{"formula": "Ti4C2GeSn", "sg": "P-6m2", "case": "Mg substituting for Sn, 1 in 4", "xc": "DFT (r2SCAN)", "unit-cell edge length a [Å]": 3.113, "unit-cell parameter c [Å]": 13.42, "⟨d⟩ from the doped site to its 12 NNs [Å]": 3.049, "change in average atomic volume [%]": -0.009}
{"formula": "Al3P2As", "sg": "P-4m2, tetragonal", "case": "neutral aluminum-on-arsenic antisite defect (Al_As), pure-element reservoirs, 48-atom supercell", "xc": "r2SCAN+D3(BJ)-ATM", "E_f [eV]": 4.09}
{"formula": "Zr6C2N3O", "sg": "C2/m", "xc": "MACE-MPA-0 (machine-learned potential)", "isotropic shear modulus μ (Hill approximation) [GPa]": 142.8, "aggregate Young's modulus Y (VRH) [GPa]": 359.2, "maximum zone-centre phonon frequency ω_max of the modelled cell [cm^-1]": 553.8, "ΔE_mix vs. C2/m Zr6C5O and C2/m Zr6N5O [meV/atom]": -52.57, "VRH Poisson's ratio": 0.258, "longitudinal sound speed in the polycrystalline material [km s⁻¹]": 7.915}
{"formula": "NiAu2In", "sg": "P4/mmm", "case": "neutral Ni-on-In antisite, 32-atom cell, from the pure elements", "xc": "SevenNet-l3i5 (machine-learned potential)", "E_f [eV]": 1.05}
{"formula": "Hf3TaSe8", "sg": "P2/m", "case": "sheet, 1 layer", "xc": "r2SCAN+D3(BJ)", "nearest-neighbor distance averaged over all atoms [Å]": 2.635, "distance between the outermost atomic planes [Å]": 3.173, "unit-cell edge length a [Å]": 3.683, "cell parameter along the b axis [Å]": 12.79}
{"formula": "Cu2I3", "sg": "Cc, monoclinic", "case": "mercury-on-copper substitution (Hg_Cu) (site 2 of 2), on 1 of 12 sublattice sites", "xc": "DFT (r2SCAN)", "unit-cell edge length a [Å]": 7.325, "cell parameter along the b axis [Å]": 12.73, "unit-cell parameter c [Å]": 7.243, "⟨d⟩ from the doped site to its 4 NNs [Å]": 2.827, "change in average atomic volume [%]": 2.886}
{"formula": "Zr3Co2PtAl3", "sg": "P-62m, hexagonal", "xc": "MACE-MPA-0 (machine-learned potential)", "E_form [eV per atom]": -0.70}
{"formula": "Nb6MnAl", "sg": "Pm-3, cubic", "case": "chromium-on-manganese substitution (Cr_Mn), on 1 of 4 sublattice sites", "xc": "DFT (r2SCAN)", "substitution energy [eV]": 0.23}
{"formula": "La4Sn3", "sg": "I-43d, cubic", "case": "neutral vacancy on the lanthanum sublattice (V_La), 28-atom supercell, Sn-rich conditions", "xc": "hybrid DFT (HSE06)", "remark": "doubtful: it includes the strain energy of another functional's geometry", "E_f [eV]": 2.02}
{"formula": "(100)-oriented Rh2PtIn surface", "sg": "I4/mmm, tetragonal", "case": "4.0 Å thick film", "xc": "hybrid DFT (HSE06)", "remark": "doubtful: it includes the strain energy of another functional's geometry", "γ_surf [J/m²]": 1.76}
{"formula": "TaW2Mo", "sg": "F-43m", "case": "neutral Mo vacancy, 32-atom cell, from the pure elements", "xc": "PET-MAD-S 1.6 (machine-learned potential)", "E_f [eV]": 3.05}
{"formula": "NdIrSi3", "sg": "I4mm, tetragonal", "xc": "hybrid DFT (HSE06)", "near-Fermi-level density of states (DOS, window half-width ≈ 0.2 eV) [states/eV per atom]": 0.229, "near-EF spin polarization [%]": -2.34, "highest spin magnetic moment among all atomic sites [μB]": 3.027}